{"compound": "CsNa2Sb", "space_group": "Fm-3m, No. 225", "method": "AFQMC on cohesion (with the RPA's size correction)", "AFQMC cohesive energy [eV atom⁻¹]": 1.96, "correlation fraction of the cohesive energy (E_coh^corr/E_coh) [%]": 57}
{"compound": "CsRbO", "space_group": "F-43m, No. 216", "method": "AFQMC on cohesion (with the RPA's size correction)", "AFQMC cohesive energy [eV atom⁻¹]": 2.52, "correlation fraction of the cohesive energy (E_coh^corr/E_coh) [%]": 67}
{"compound": "Ba2AsCl", "space_group": "R-3m", "method": "AFQMC on cohesion (with the RPA's size correction)", "AFQMC cohesive energy [eV atom⁻¹]": 3.98, "correlation fraction of the cohesive energy (E_coh^corr/E_coh) [%]": 32}
{"compound": "TlAlO2", "space_group": "Fd-3m", "method": "AFQMC on cohesion (with the RPA's size correction)", "AFQMC cohesive energy [eV atom⁻¹]": 5.14, "correlation fraction of the cohesive energy (E_coh^corr/E_coh) [%]": 35}
{"compound": "SrSnN2", "space_group": "I-42d, No. 122", "method": "AFQMC on cohesion (with the RPA's size correction)", "AFQMC cohesive energy [eV atom⁻¹]": 4.19, "correlation fraction of the cohesive energy (E_coh^corr/E_coh) [%]": 55}
{"compound": "Li4CdO3", "space_group": "R-3m, No. 166", "method": "AFQMC on cohesion (with the RPA's size correction)", "AFQMC cohesive energy [eV atom⁻¹]": 3.77, "correlation fraction of the cohesive energy (E_coh^corr/E_coh) [%]": 37}
{"compound": "boron orthophosphate", "space_group": "C222_1, No. 20", "method": "AFQMC on cohesion (with the RPA's size correction)", "AFQMC cohesive energy [eV atom⁻¹]": 5.90, "correlation fraction of the cohesive energy (E_coh^corr/E_coh) [%]": 33}
{"compound": "PbFCl-type calcium chloride fluoride", "method": "AFQMC on cohesion (with the RPA's size correction)", "AFQMC cohesive energy [eV atom⁻¹]": 4.87, "correlation fraction of the cohesive energy (E_coh^corr/E_coh) [%]": 23}